DFT results

compound	symmetry	functional	ħω_p [eV]	square root of the mean-square Fermi velocity [×10⁵ m/s]	resistivity–mean free path product (ρλ) [×10⁻¹⁶ Ω m²]	lowest Drude plasma frequency [eV]	maximum plasma energy ħω_p [eV]	ρλ along the most favorable axis [×10⁻¹⁶ Ω m²]
Pd2Be	I4/mmm, no. 139	r2SCAN	7.16	9.08	9.07	6.62	7.41	8.67